Formula, Space group, Case, Functional, Remark, Result
(110) Ru₂RhNi₂Al₅ surface, P4mm, 6.3 Å thick layer, r²SCAN, -, density of electronic states g(E) within roughly 0.2 eV on either side of the Fermi level 0.450 states/eV per atom
(100) Ag₂CuInS₄ surface, I4̄, 8.4 Å thick layer, PBEsol, -, density of electronic states g(E) within roughly 0.2 eV on either side of the Fermi level 0.367 states/eV per atom
Sc2Hf3N4, P-3m1, "(10-10) surface, 5.5 Å film", PBEsol, -, density of electronic states g(E) within roughly 0.2 eV on either side of the Fermi level 0.742 states/eV per atom
LaNiSi₂, R3̄m, -, TM, -, density of electronic states g(E) within roughly 0.2 eV on either side of the Fermi level 0.400 states/eV per atom; mean Fermi speed 5.417 10⁵ m/s
(001) Au₂CuSn₄ surface, C2/m, 17.6 Å thick layer, rev-vdW-DF2, -, density of electronic states g(E) within roughly 0.2 eV on either side of the Fermi level 0.392 states/eV per atom
(110) ZrFeRhGa surface, F4̄3m, 4.3 Å thick layer, r²SCAN, -, density of electronic states g(E) within roughly 0.2 eV on either side of the Fermi level 0.674 states/eV per atom; spin polarisation in the vicinity of the Fermi level -43.98 %; max. atomic spin moment m_s 2.551 μ_B
InSn3Bi, P21/m, "(100) surface, 7.7 Å film", r²SCAN, doubtful, density of electronic states g(E) within roughly 0.2 eV on either side of the Fermi level 0.489 states/eV per atom
(101̄0) TiRhP surface, P6̄2m, 5.4 Å thick layer, PBEsol, doubtful: the cell's symmetry or starting geometry may have kept it from a lower structure, density of electronic states g(E) within roughly 0.2 eV on either side of the Fermi level 1.463 states/eV per atom
Ti₂TaMn, P4/mmm, -, HISS, -, density of electronic states g(E) within roughly 0.2 eV on either side of the Fermi level 0.484 states/eV per atom; mean Fermi speed 4.544 10⁵ m/s
(101) Ti₅GeSb₂ surface, I4/mcm, 11.5 Å thick layer, HSE06, -, density of electronic states g(E) within roughly 0.2 eV on either side of the Fermi level 0.588 states/eV per atom
La₃IrPd₂Sn₃, P6̄2m, -, r²SCAN, -, density of electronic states g(E) within roughly 0.2 eV on either side of the Fermi level 0.391 states/eV per atom
(010) Pt₅Pd₄ surface, Immm, 8.3 Å thick layer, PBEsol, -, density of electronic states g(E) within roughly 0.2 eV on either side of the Fermi level 2.146 states/eV per atom
(100) TaNbSn surface, I4mm, 12.3 Å thick layer, r²SCAN, -, density of electronic states g(E) within roughly 0.2 eV on either side of the Fermi level 0.581 states/eV per atom
(110) CrZn₄ surface, I4/m, 12.6 Å thick layer, HSE06, -, density of electronic states g(E) within roughly 0.2 eV on either side of the Fermi level 0.239 states/eV per atom; spin polarisation in the vicinity of the Fermi level -15.94 %; max. atomic spin moment m_s 3.911 μ_B
(100) MgLaPd₂Al surface, P4/nmm, 12.8 Å thick layer, LDA, -, density of electronic states g(E) within roughly 0.2 eV on either side of the Fermi level 0.673 states/eV per atom
(101) Sr₃Co₂O₄Cl₂ surface, I4/mmm, 7.6 Å thick layer, PBEsol, -, density of electronic states g(E) within roughly 0.2 eV on either side of the Fermi level 0.391 states/eV per atom; max. atomic spin moment m_s 2.147 μ_B